Calculated properties

1L-Bi$_{2}$Te$_{3}$/1L-WSe$_{2}$ was studied in HSE06 with r2SCAN's spin-orbit shift, where its calculated lower sheet's gap equals 1.72 eV.
Within HSE06 with r2SCAN's spin-orbit shift, 1L-Ca(OH)$_{2}$/1L-PtSeS is found to have a calculated lower sheet's gap of 2.11 eV and a calculated upper sheet's gap of 5.13 eV.
1L-PbI$_{2}$/1L-SnSe$_{2}$ was studied in HSE06 with r2SCAN's spin-orbit shift, where its calculated lower sheet's gap equals 1.45 eV and its calculated upper sheet's gap equals 2.54 eV.
Within HSE06 with r2SCAN's spin-orbit shift, 1L-InOCl/1L-antimonene is found to have a calculated lower sheet's gap of 1.47 eV and a calculated upper sheet's gap of 4.25 eV.
Within HSE06 with r2SCAN's spin-orbit shift, HfSe2 on MoTe2 is found to have a calculated lower sheet's gap of 1.37 eV and a calculated upper sheet's gap of 1.13 eV.
Within HSE06 with r2SCAN's spin-orbit shift, 1L-WTeS/1L-PtSe$_{2}$ is found to have a calculated lower sheet's gap of 1.74 eV and a calculated upper sheet's gap of 1.65 eV.
1L-Mo$_{0.25}$W$_{0.75}$Se$_{2}$/1L-HfSSe was studied in HSE06 with r2SCAN's spin-orbit shift, where its calculated lower sheet's gap equals 1.41 eV and its calculated upper sheet's gap equals 1.74 eV.
Within HSE06 with r2SCAN's spin-orbit shift, 1L-MoTeSe/1L-Mo$_{0.5}$W$_{0.5}$Se$_{2}$ is found to have a calculated lower sheet's gap of 1.76 eV and a calculated upper sheet's gap of 1.59 eV.
1L-Cu$_{2}$WS$_{4}$/1L-MoSi$_{2}$N$_{4}$ was studied in HSE06 with r2SCAN's spin-orbit shift, where its calculated lower sheet's gap equals 2.40 eV and its calculated upper sheet's gap equals 2.48 eV.
Within HSE06 with r2SCAN's spin-orbit shift, 1L-LaOI/1L-GaS is found to have a calculated lower sheet's gap of 3.30 eV and a calculated upper sheet's gap of 4.50 eV.
Within HSE06 with r2SCAN's spin-orbit shift, 1L-LaOCl/1L-antimonene is found to have a calculated lower sheet's gap of 1.47 eV and a calculated upper sheet's gap of 5.90 eV.
Within HSE06 with r2SCAN's spin-orbit shift, 1L-PtSe$_{2}$/1L-GaSe is found to have a calculated lower sheet's gap of 2.98 eV and a calculated upper sheet's gap of 1.74 eV.